{"formula": "NiPt4La", "sg": "P-31m, trigonal", "case": "substitutional gallium impurity at the platinum site (GaPt) (6-fold site), 1/24 substitution", "xc": "r²SCAN+SOC", "density of electronic states g(E) within roughly 0.4 eV on either side of the Fermi level [states/eV per atom]": 0.715}
{"formula": "(001)-oriented CrHfSi surface", "sg": "Pnma, orthorhombic", "case": "11.7 Å thick film", "xc": "r2SCAN", "γ_surf [J/m^2]": 2.7}